Computed values

With r2SCAN+rVV10, we obtain for the (210) surface of antipolar orthorhombic (Pbca) ZrO2 (long axis a, with water at a chemical potential of -1.0 eV from a free molecule's energy at 0 K, lowest termination found) (remark: this method missed its lab check) a surface formation energy of 1.01 J/m2. With r2SCAN+rVV10, we obtain for the (0001) surface of wurtzite (P63mc) ZnO (with water at a chemical potential of -1.0 eV from a free molecule's energy at 0 K, lowest termination found, mean of both sides, with OH⁻ added on the polarization's positive face and H⁺ added on its negative one) (remark: this method missed its lab check) a surface formation energy of 1.06 J/m2. With r2SCAN+rVV10, we obtain for the (01-12) surface of α (corundum, R-3c) Ga2O3 (at a water chemical potential of -1.0 eV relative to the isolated molecule at 0 K, lowest termination found) (remark: this method missed its lab check) a surface formation energy of 1.17 J/m2.